a single Zn atom adsorbed on the Cl-passivated Si(100)-2×1 surface with one Cl per dimer atom was studied in DFT (PBEsol) (remark: the same calculation in r2SCAN+rVV10 missed its lab check on barriers; it may desorb before it hops), where its hopping diffusion barrier in the easiest direction equals 0.644 eV.

Within RPBE, a single Co adatom on a 1-ML pseudomorphic Ru overlayer on Ir(111) (remark: not checked against measurements; the added element's arrangement is assumed) is found to have a hopping diffusion barrier in the easiest direction of 0.265 eV.